3-layer stack of H-MoTe2 in AbA BcB CbC stacking, stacking sequence read from the bottom up, capital letters denote anions by HSE06 on r²SCAN+rVV10 geometries (remark: not checked against measurements) => average electrostatic potential at the atoms of layer 2 relative to those of layer 1 (layers numbered from the bottom) -41.0 mV, average electrostatic potential at the atoms of layer 3 relative to those of layer 2 (layers numbered from the bottom) -9.2 mV
5-layer stack of MoS2 in AbA BcB AbA BcB CaC stacking, stacking sequence read from the bottom up, capital letters denote anions by optB86b-vdW (remark: not checked against measurements) => average electrostatic potential at the atoms of layer 2 relative to those of layer 1 (layers numbered from the bottom) -48.9 mV, average electrostatic potential at the atoms of layer 3 relative to those of layer 2 (layers numbered from the bottom) 57.0 mV, average electrostatic potential at the atoms of layer 4 relative to those of layer 3 (layers numbered from the bottom) -58.6 mV, average electrostatic potential at the atoms of layer 5 relative to those of layer 4 (layers numbered from the bottom) -66.9 mV
a 5-layer stack of WS2 in AbA BcB CaC AbA BaB stacking, sites lettered from the bottom, anions in capitals by rev-vdW-DF2 (remark: not checked against measurements) => average electrostatic potential at the atoms of layer 2 relative to those of layer 1 (layers numbered from the bottom) -52.3 mV, average electrostatic potential at the atoms of layer 3 relative to those of layer 2 (layers numbered from the bottom) -61.1 mV, average electrostatic potential at the atoms of layer 4 relative to those of layer 3 (layers numbered from the bottom) -61.3 mV, average electrostatic potential at the atoms of layer 5 relative to those of layer 4 (layers numbered from the bottom) -8.9 mV
4-layer WSe2 slab in the AbA-BcB-CaC-AcA configuration, stacking sequence read from the bottom up, capital letters denote anions by DFT-LDA (remark: not checked against measurements) => average electrostatic potential at the atoms of layer 2 relative to those of layer 1 (layers numbered from the bottom) -52.0 mV, average electrostatic potential at the atoms of layer 3 relative to those of layer 2 (layers numbered from the bottom) -64.1 mV, average electrostatic potential at the atoms of layer 4 relative to those of layer 3 (layers numbered from the bottom) -14.5 mV
4-layer stack of BN in Ab Ca Ab Ba stacking, stacking sequence read from the bottom up, capital letters denote anions by r²SCAN+rVV10 (remark: not checked against measurements) => average electrostatic potential at the atoms of layer 2 relative to those of layer 1 (layers numbered from the bottom) -90.6 mV, upward e⁻ transfer (layer 1 → layer 2) 2.99 ×10¹² cm⁻², average electrostatic potential at the atoms of layer 3 relative to those of layer 2 (layers numbered from the bottom) 119.0 mV, upward e⁻ transfer (layer 2 → layer 3) -3.25 ×10¹² cm⁻², average electrostatic potential at the atoms of layer 4 relative to those of layer 3 (layers numbered from the bottom) -22.0 mV, upward e⁻ transfer (layer 3 → layer 4) 0.17 ×10¹² cm⁻²
a 4-layer stack of MoSe2 in AbA BcB CbC AcA stacking, sites lettered from the bottom, anions in capitals by rev-vdW-DF2 (remark: not checked against measurements) => average electrostatic potential at the atoms of layer 2 relative to those of layer 1 (layers numbered from the bottom) -42.8 mV, average electrostatic potential at the atoms of layer 3 relative to those of layer 2 (layers numbered from the bottom) 0.0 mV, average electrostatic potential at the atoms of layer 4 relative to those of layer 3 (layers numbered from the bottom) 42.8 mV